DFT results

clean Cu(111) vs. SiOCH modelled as methylated a-SiO2 with 2.8 Si-CH3/nm² and 1.4 OH/nm², initial uptake of HfCl4 with no inhibitor, precursor at 10 Pa
functional: transition-state theory on r2SCAN+rVV10 (no better than guessing on published processes)
remark: this method missed its lab check on sticking probabilities; first steps on ideal surfaces, not a film's selectivity; one patch of a glass that a learned potential made; the limits are for a further step that takes 1 s or no time; the slab may have a lower form; this approach missed its lab check on selectivity
lower bound on the orders of magnitude by which uptake is faster on Cu(111) than on SiOCH at 150 °C: -2.3
lower bound on the orders of magnitude by which uptake is faster on Cu(111) than on SiOCH at 250 °C: -4.2
lower bound on the orders of magnitude by which uptake is faster on Cu(111) than on SiOCH at 350 °C: -5.4
upper bound for the uptake rate on Cu(111) relative to that on SiOCH, as log10, at 150 °C: 0.7
upper bound for the uptake rate on Cu(111) relative to that on SiOCH, as log10, at 250 °C: 1.4
upper bound for the uptake rate on Cu(111) relative to that on SiOCH, as log10, at 350 °C: 1.8